{"compound": "Al2 C4 Mo3 Ti3", "space_group": "P-3m1", "system": "under an applied pressure of 4 GPa", "method": "r2SCAN", "change in volume [%]": -1.938}
{"compound": "Ba3 Sn2 Te7", "space_group": "I4/mmm", "system": "under an applied pressure of 0.5 GPa", "method": "PBEsol", "change in volume [%]": -1.461}
{"compound": "Si5C4Sn", "space_group": "R3m", "system": "at 4.5 GPa", "method": "rev-vdW-DF2", "change in volume [%]": -3.578}
{"compound": "C2 Ge3 Si1", "space_group": "P3m1", "system": "under an applied pressure of 8 GPa", "method": "r2SCAN", "change in volume [%]": -7.331}
{"compound": "C1 Hf1 N1 Zr1", "space_group": "P4/mmm", "system": "under an applied pressure of 3 GPa", "method": "PBEsol", "change in volume [%]": -1.115}
{"compound": "Bi1 Hg1 O2", "space_group": "P63/mmc", "system": "under an applied pressure of 6 GPa", "method": "PBE", "change in volume [%]": -7.685}
{"compound": "Co2Pt3Si10", "space_group": "I4/mmm", "system": "at 3 GPa", "method": "r2SCAN", "change in volume [%]": -1.603}
{"compound": "As1 Br1 Fe2", "space_group": "P-6m2", "system": "under an applied pressure of 10 GPa", "method": "PBEsol", "change in volume [%]": -13.18}
{"compound": "B2 Li1 Zn1", "space_group": "P-6m2", "system": "under an applied pressure of 4 GPa", "method": "PBE", "change in volume [%]": -3.768}
{"compound": "Al1 Ga1 La2 O6", "space_group": "R-3", "system": "under an applied pressure of 10 GPa", "method": "PBE", "change in volume [%]": -5.090}
{"compound": "Re1 Se8 W3", "space_group": "P-6m2", "system": "under an applied pressure of 3 GPa", "method": "PBE+D3(BJ)", "change in volume [%]": -4.926}
{"compound": "Hf1 S8 Zr3", "space_group": "P-4m2", "system": "under an applied pressure of 6 GPa", "method": "PBEsol", "change in volume [%]": -5.105}